Calculated properties

formula; space group; system; theory; remark; result
orthorhombic barium strontium titanium oxide Ba2SrTi3O9; Cmmm, #65; -0.75% [001] uniaxial strain; PBE; -; "first-shell Ti bond distance (max.) 2.022 Å; average lateral strain 0.197 %"
orthorhombic titanium cobalt nickel silicide Ti3Co2NiSi3; Amm2, #38; +3% [100] uniaxial strain; PBEsol; -; "first-shell Ti bond distance (max.) 3.066 Å; average lateral strain -0.909 %"
orthorhombic ordered Zr0.5Ti0.5O2; Pmn2_1, #31; -; PBEsol; -; first-shell Ti bond distance (max.) 1.995 Å
orthorhombic barium zirconium titanium oxide Ba3ZrTi2O9; Amm2, #38; -1% biaxial strain parallel to (001); r²SCAN; -; "first-shell Ti bond distance (max.) 2.078 Å; strain component in the direction normal to (001) 0.572 %"
monoclinic titanium niobium tantalum carbide TiNb2TaC4; P2/m, #10; +2.4% biaxial strain parallel to (100); PBE; -; "first-shell Ti bond distance (max.) 2.232 Å; strain component in the direction normal to (100) -1.572 %"
orthorhombic TiF2Cl2; Cmmm, #65; -1% biaxial strain parallel to (010); r2SCAN+D3(BJ); -; "first-shell Ti bond distance (max.) 1.923 Å; strain component in the direction normal to (010) 0.215 %"
monoclinic titanium platinum silicide TiPtSi2; Pm, #6; +2% [100] uniaxial strain; PBEsol; -; "first-shell Ti bond distance (max.) 3.081 Å; average lateral strain -0.872 %"
monoclinic TiPt3SSe7; Pm, #6; +2.4% [010] uniaxial strain; r2SCAN+D3(BJ); -; "first-shell Ti bond distance (max.) 2.719 Å; average lateral strain -1.021 %"
orthorhombic ordered Hf0.5Ti0.5Si; Pmc2_1, #26; -3% [010] uniaxial strain; PBEsol; -; "first-shell Ti bond distance (max.) 2.771 Å; average lateral strain 0.774 %"
trigonal Pb3HfZrTiO9; P3m1, #156; +2% biaxial strain in (0001), no Poisson relaxation; r²SCAN; doubtful; first-shell Ti bond distance (max.) 2.129 Å
monoclinic ordered Hf0.125Zr0.5Ti0.375Si; Pm, #6; +1.5% biaxial strain parallel to (001); PBE; -; "first-shell Ti bond distance (max.) 2.820 Å; strain component in the direction normal to (001) -0.796 %"
monoclinic ordered TiSi0.625Ge0.375; Cm, #8; pressure: 2 GPa; PBE; -; "first-shell Ti bond distance (max.) 3.288 Å; relative change in volume ΔV/V0 -1.507 %"
orthorhombic Ti3Sn intermetallic; Cmcm, #63; -; PBE; -; first-shell Ti bond distance (max.) 3.056 Å
TiNbMoSi6; P2; +0.75% biaxial strain in the (001) plane; r²SCAN; -; "first-shell Ti bond distance (max.) 2.836 Å; strain component in the direction normal to (001) -0.307 %"
monoclinic zirconium titanium palladium silicide ZrTi2PdSi4; Pm, #6; -1.5% [010] uniaxial strain; PBEsol; -; "first-shell Ti bond distance (max.) 2.844 Å; average lateral strain 0.627 %"
TiPdSi2; Pmc21; -1.2% uniaxial strain along [001]; PBEsol; -; "first-shell Ti bond distance (max.) 2.814 Å; average lateral strain 0.403 %"
orthorhombic calcium titanium oxide CaTi2O4; Cmcm, #63; +1.6% [010] uniaxial strain; PBE; -; "first-shell Ti bond distance (max.) 2.130 Å; average lateral strain -0.482 %"
monoclinic ordered Hf0.25Zr0.25Ti0.5Si0.5Ge0.5; Pm, #6; -1% biaxial strain parallel to (100); r²SCAN; -; "first-shell Ti bond distance (max.) 2.910 Å; strain component in the direction normal to (100) 0.880 %"
HfTi3Si4; Pm; +1% biaxial strain in the (001) plane; r²SCAN; -; "first-shell Ti bond distance (max.) 2.820 Å; strain component in the direction normal to (001) -0.815 %"
TiPtSi; Pnma; +3% biaxial strain in the (001) plane; PBEsol; -; "first-shell Ti bond distance (max.) 3.413 Å; strain component in the direction normal to (001) -2.006 %"
monoclinic Ti8CN3; P2/m, #10; pressure: 3 GPa; r²SCAN; -; "first-shell Ti bond distance (max.) 2.090 Å; relative change in volume ΔV/V0 -1.389 %"
HfZr2TiO8; C222; +2% biaxial strain in the (001) plane; r²SCAN; -; "first-shell Ti bond distance (max.) 2.046 Å; strain component in the direction normal to (001) -2.405 %"
titania(B); -; +3% biaxial strain parallel to (001); LDA; -; "first-shell Ti bond distance (max.) 2.133 Å; strain component in the direction normal to (001) -2.031 %"
Pb3ZrTi2O9; Pmm2; -1% biaxial strain in the (001) plane; PBEsol; -; "first-shell Ti bond distance (max.) 2.001 Å; strain component in the direction normal to (001) 2.252 %"